Computed values

| Formula | Method | N(E) within ~0.4 eV of E_F [states/eV per atom] |
|---|---|---|
| cubic SiP2 | LDA | 0.138 |